Computed values

We ran HSE06 with spin–orbit coupling on electrons in AuGeAs (C2) and found that its Seebeck coefficient at 600 K (doping 1e+18 per cm³) is -423 μV/K, its Seebeck coefficient at 600 K (doping 1e+19 per cm³) is -341 μV/K, its Seebeck coefficient at 600 K (doping 1e+20 per cm³) is -192 μV/K and its Seebeck coefficient at 600 K (doping 1e+21 per cm³) is -84 μV/K.
When LaOS (Cmce) is calculated with DFT (r2SCAN), the electron Frohlich coupling is 2.28, the electron polaron binding is 108 meV, the electron polaron mass is 1.4 m_e, the hole Frohlich coupling is 2.37, the hole polaron binding is 113 meV and the mean longitudinal polar phonon is 46 meV.
We ran r2SCAN+rVV10 on NaSn(C2O4)F·H2O (P-1) and found that its mean phonon frequency (Na) is 185 cm-1, its mean phonon frequency (Sn) is 120 cm-1, its mean phonon frequency (H) is 1690 cm-1, its mean phonon frequency (C) is 963 cm-1, its mean phonon frequency (O) is 471 cm-1 and its mean phonon frequency (F) is 275 cm-1.
When AgNd3Se7Si (P63) is calculated with r2SCAN+rVV10, the rms displacement at 298 K (Se, c) is 0.091 Å and the rms displacement at 298 K (Se, perpendicular to c) is 0.092 Å.